Simulation summary

PET-OMAD-S (machine-learned potential) predicts that ordered GeS0.2Se0.6Te0.2 (I4mm) (remark: without LO-TO splitting) has an ω_max(Γ) of 250 cm^-1. DFT (PBEsol) predicts that ordered Ba0.5Sr0.5NbO3 (Fm-3m) (at 5 GPa) (remark: without LO-TO splitting) has an ω_max(Γ) of 775 cm^-1.